Sc4PdPt3 (No. 123) / r2SCAN (remark: metallic, and in good metals electrons carry most of the heat) / K/G 3.24 / longitudinal sound velocity 4.46 km s⁻¹ / speed of sound (transverse waves) 2.09 km s⁻¹ / Debye-averaged speed of sound 2.35 km s⁻¹ / T_Debye 268 K / lower limit of lattice thermal conductivity 0.71 W/mK
Rh17S15 (No. 221) / r2SCAN (remark: metallic, and in good metals electrons carry most of the heat) / K/G 2.24 / longitudinal sound velocity 6.06 km s⁻¹ / speed of sound (transverse waves) 3.21 km s⁻¹ / Debye-averaged speed of sound 3.59 km s⁻¹ / T_Debye 429 K / lower limit of lattice thermal conductivity 1.1 W/mK [measured: Debye temperature = 424 K (calorimetric)]
NdPd2Si2 (No. 139) / r2SCAN (remark: metallic, and in good metals electrons carry most of the heat) / K/G 2.17 / longitudinal sound velocity 5.31 km s⁻¹ / speed of sound (transverse waves) 2.84 km s⁻¹ / Debye-averaged speed of sound 3.17 km s⁻¹ / T_Debye 362 K / lower limit of lattice thermal conductivity 0.90 W/mK
LaAg(SO4)2 (No. 164) / r2SCAN / K/G 5.84 / longitudinal sound velocity 4.39 km s⁻¹ / speed of sound (transverse waves) 1.64 km s⁻¹ / Debye-averaged speed of sound 1.86 km s⁻¹ / T_Debye 224 K / lower limit of lattice thermal conductivity 0.70 W/mK
HfNi12Al3 (P4/mmm) / r2SCAN (remark: metallic, and in good metals electrons carry most of the heat) / K/G 2.01 / longitudinal sound velocity 6.16 km s⁻¹ / speed of sound (transverse waves) 3.37 km s⁻¹ / Debye-averaged speed of sound 3.76 km s⁻¹ / T_Debye 498 K / lower limit of lattice thermal conductivity 1.4 W/mK
Mg2NF (No. 141) / r2SCAN / K/G 1.44 / longitudinal sound velocity 8.39 km s⁻¹ / speed of sound (transverse waves) 5.04 km s⁻¹ / Debye-averaged speed of sound 5.58 km s⁻¹ / T_Debye 748 K / lower limit of lattice thermal conductivity 2.1 W/mK
spinel Cu2GeO4 (No. 141) / r2SCAN / K/G 1.96 / longitudinal sound velocity 5.60 km s⁻¹ / speed of sound (transverse waves) 3.09 km s⁻¹ / Debye-averaged speed of sound 3.44 km s⁻¹ / T_Debye 464 K / lower limit of lattice thermal conductivity 1.3 W/mK
Zn3Fe2(SeO3)6 (No. 14) / r2SCAN+U / K/G 1.99 / longitudinal sound velocity 4.50 km s⁻¹ / speed of sound (transverse waves) 2.47 km s⁻¹ / Debye-averaged speed of sound 2.75 km s⁻¹ / T_Debye 342 K / lower limit of lattice thermal conductivity 0.91 W/mK
C10H12N4OS (P-1) / r2SCAN+rVV10 / K/G 2.02 / longitudinal sound velocity 4.02 km s⁻¹ / speed of sound (transverse waves) 2.19 km s⁻¹ / Debye-averaged speed of sound 2.45 km s⁻¹ / T_Debye 347 K / lower limit of lattice thermal conductivity 1.1 W/mK
Mg4TiZn5 (No. 123) / r2SCAN (remark: metallic, and in good metals electrons carry most of the heat) / K/G 2.10 / longitudinal sound velocity 4.82 km s⁻¹ / speed of sound (transverse waves) 2.60 km s⁻¹ / Debye-averaged speed of sound 2.91 km s⁻¹ / T_Debye 338 K / lower limit of lattice thermal conductivity 0.85 W/mK
KIn3Cr2O8(OH)6 (No. 166) / r2SCAN / K/G 1.53 / longitudinal sound velocity 4.56 km s⁻¹ / speed of sound (transverse waves) 2.69 km s⁻¹ / Debye-averaged speed of sound 2.98 km s⁻¹ / T_Debye 388 K / lower limit of lattice thermal conductivity 1.1 W/mK
Mn6Ga2C (No. 123) / r2SCAN (remark: metallic, and in good metals electrons carry most of the heat) / K/G 1.50 / longitudinal sound velocity 5.32 km s⁻¹ / speed of sound (transverse waves) 3.16 km s⁻¹ / Debye-averaged speed of sound 3.50 km s⁻¹ / T_Debye 440 K / lower limit of lattice thermal conductivity 1.2 W/mK
Sc2ZrIr (No. 63) / r2SCAN (remark: metallic, and in good metals electrons carry most of the heat) / K/G 3.03 / longitudinal sound velocity 4.08 km s⁻¹ / speed of sound (transverse waves) 1.95 km s⁻¹ / Debye-averaged speed of sound 2.19 km s⁻¹ / T_Debye 236 K / lower limit of lattice thermal conductivity 0.58 W/mK
LiAlGe (No. 216) / r2SCAN / K/G 1.06 / longitudinal sound velocity 6.50 km s⁻¹ / speed of sound (transverse waves) 4.20 km s⁻¹ / Debye-averaged speed of sound 4.61 km s⁻¹ / T_Debye 526 K / lower limit of lattice thermal conductivity 1.2 W/mK
Tl2TiGe3O9 (No. 176) / r2SCAN / K/G 2.27 / longitudinal sound velocity 4.38 km s⁻¹ / speed of sound (transverse waves) 2.30 km s⁻¹ / Debye-averaged speed of sound 2.58 km s⁻¹ / T_Debye 314 K / lower limit of lattice thermal conductivity 0.84 W/mK
Pd8BiSb2 (P-1) / r2SCAN (remark: metallic, and in good metals electrons carry most of the heat) / K/G 4.47 / longitudinal sound velocity 4.04 km s⁻¹ / speed of sound (transverse waves) 1.68 km s⁻¹ / Debye-averaged speed of sound 1.90 km s⁻¹ / T_Debye 218 K / lower limit of lattice thermal conductivity 0.61 W/mK